Calculated properties

At the DFT (PBEsol) level, the (100) facet of Ga3 Zr1 (space group I4/mmm) (5.8 Å thick layer) shows a surface energy σ of 1.70 J/m^2.